formula, symmetry, case, theory, remark, calculated band gap [eV]
Pd7Ag2, -, "(10-11) film, about 11 Å thick ({311} on the underlying cubic axes), with Au for the outermost Ag", HSE06 hybrid DFT, -, 0.0
Ta4Mo5, I4/mmm, "(110) surface, 6.8 Å film", HSE06 hybrid DFT, -, 0.0
tetragonal Ga2GeSe, No. 122, -, GW (G₀W₀@r²SCAN), -, 1.4
tetragonal MgY2Ag (110), No. 123, slab thickness = 7.8 Å, HSE06 hybrid DFT, -, 0.0
Y2Sc5N7, C2/m, "(100) surface, 10.2 Å film", HSE06 hybrid DFT, -, 1.5
Mg4PtPdGe2, -, "(11-20)-oriented film, ≈9 Å thick, Mg → Zn substitution at the outermost Mg sites", AM05, -, 0.0
monoclinic Nb3Mo2CrC4N2, No. 12, -, HSE06 hybrid DFT, not the ground state; doubtful, 0.0
orthorhombic IrNi5Zn6 (010), No. 65, slab thickness = 12.2 Å, HSE06 hybrid DFT, -, 0.0
triclinic Te2As2S, No. 2, "2D slab, 1L", HSE06+D3(BJ), -, 0.7
monoclinic ordered Cd0.5Zn0.25Hg0.25Se0.5Te0.5, No. 8, -, r2SCAN meta-GGA, doubtful: so small a gap may close between the k-points, 0.1
orthorhombic BaPt3As, No. 63, -, r²SCAN-L, -, 0.0
monoclinic Pt2Pd2Sn (100), No. 12, slab thickness = 9.4 Å, DFT (PBEsol), -, 0.0
orthorhombic Nb3Mo2Ru (010), No. 65, slab thickness = 6.7 Å, HSE06 hybrid DFT, -, 0.0
hexagonal ordered PdIn0.5Ga0.5 (10-10), No. 194, slab thickness = 10.8 Å, DFT (PBEsol), -, 0.0
monoclinic Sn2PtSe6, No. 12, -, HSE06 hybrid DFT, -, 1.1
trigonal CoPdSb2 (10-10), No. 164, slab thickness = 13.7 Å, HISS, -, 0.0